Computed values

With r2SCAN+rVV10, we obtain for amorphous In30.8Sn7.7O61.5 (remark: a learned potential made the glass) a minimum thermal conductivity at room temperature (Cahill-Pohl model) of 0.87 W/m-K, a high-temperature limit of the Cahill-Pohl minimum thermal conductivity of 0.96 W/m-K, a longitudinal sound speed cL of 4.89 km/s and a vT of 2.41 km/s. With r2SCAN+rVV10, we obtain for amorphous Al15.7Hf13.4Y8.2O62.7 (remark: a learned potential made the glass) a minimum thermal conductivity at room temperature (Cahill-Pohl model) of 1.0 W/m-K, a high-temperature limit of the Cahill-Pohl minimum thermal conductivity of 1.2 W/m-K, a longitudinal sound speed cL of 5.42 km/s and a vT of 2.92 km/s. Calculations on amorphous antimony-tellurium-selenium (31 at.% Sb, 34 at.% Te and 35 at.% Se) with r2SCAN+rVV10 (remark: a learned potential made the glass; its conductivities tend to be high) yield a minimum thermal conductivity at room temperature (Cahill-Pohl model) of 0.25 W/m-K, a high-temperature limit of the Cahill-Pohl minimum thermal conductivity of 0.26 W/m-K, a longitudinal sound speed cL of 2.25 km/s and a vT of 1.23 km/s. Calculations on amorphous germanium-tellurium-selenium (19 at.% Ge, 47 at.% Te and 34 at.% Se) with r2SCAN+rVV10 (remark: a learned potential made the glass; its conductivities tend to be high) yield a minimum thermal conductivity at room temperature (Cahill-Pohl model) of 0.24 W/m-K, a high-temperature limit of the Cahill-Pohl minimum thermal conductivity of 0.25 W/m-K, a longitudinal sound speed cL of 2.21 km/s and a vT of 1.19 km/s. With r2SCAN+rVV10, we obtain for amorphous Bi13Al8Te79 oxide (remark: a learned potential made the glass) a minimum thermal conductivity at room temperature (Cahill-Pohl model) of 0.56 W/m-K, a high-temperature limit of the Cahill-Pohl minimum thermal conductivity of 0.58 W/m-K, a longitudinal sound speed cL of 3.07 km/s and a vT of 1.74 km/s. With r2SCAN+rVV10, we obtain for amorphous Hf71Ti29 oxide (remark: a learned potential made the glass) a minimum thermal conductivity at room temperature (Cahill-Pohl model) of 0.96 W/m-K, a high-temperature limit of the Cahill-Pohl minimum thermal conductivity of 1.1 W/m-K, a longitudinal sound speed cL of 4.92 km/s and a vT of 2.58 km/s. Calculations on amorphous Si11.7Ti2.3Te19.3O66.7 with r2SCAN+rVV10 (remark: a learned potential made the glass) yield a minimum thermal conductivity at room temperature (Cahill-Pohl model) of 0.71 W/m-K, a high-temperature limit of the Cahill-Pohl minimum thermal conductivity of 0.76 W/m-K, a longitudinal sound speed cL of 3.79 km/s and a vT of 2.23 km/s. With r2SCAN+rVV10, we obtain for amorphous antimony-tellurium-selenium (24 at.% Sb, 44 at.% Te and 32 at.% Se) (remark: a learned potential made the glass; its conductivities tend to be high) a minimum thermal conductivity at room temperature (Cahill-Pohl model) of 0.24 W/m-K, a high-temperature limit of the Cahill-Pohl minimum thermal conductivity of 0.24 W/m-K, a longitudinal sound speed cL of 2.19 km/s and a vT of 1.18 km/s. With r2SCAN+rVV10, we obtain for amorphous indium-germanium-arsenic-sulfur (6 at.% In, 23 at.% Ge, 20 at.% As and 51 at.% S) (remark: a learned potential made the glass; its conductivities tend to be high) a minimum thermal conductivity at room temperature (Cahill-Pohl model) of 0.39 W/m-K, a high-temperature limit of the Cahill-Pohl minimum thermal conductivity of 0.40 W/m-K, a longitudinal sound speed cL of 3.00 km/s and a vT of 1.65 km/s. Calculations on amorphous Si55Al34Mg11 oxide with r2SCAN+rVV10 (remark: a learned potential made the glass) yield a minimum thermal conductivity at room temperature (Cahill-Pohl model) of 1.1 W/m-K, a high-temperature limit of the Cahill-Pohl minimum thermal conductivity of 1.4 W/m-K, a longitudinal sound speed cL of 6.44 km/s and a vT of 3.63 km/s. Calculations on amorphous Si20.1Sr13.5Al5O61.3 with r2SCAN+rVV10 (remark: a learned potential made the glass) yield a minimum thermal conductivity at room temperature (Cahill-Pohl model) of 0.87 W/m-K, a high-temperature limit of the Cahill-Pohl minimum thermal conductivity of 0.97 W/m-K, a longitudinal sound speed cL of 4.98 km/s and a vT of 2.74 km/s. With r2SCAN+rVV10, we obtain for amorphous Hf80Zr11Mg9 oxynitride with 35% N (remark: a learned potential made the glass) a minimum thermal conductivity at room temperature (Cahill-Pohl model) of 0.92 W/m-K, a high-temperature limit of the Cahill-Pohl minimum thermal conductivity of 1.0 W/m-K, a longitudinal sound speed cL of 4.96 km/s and a vT of 2.54 km/s.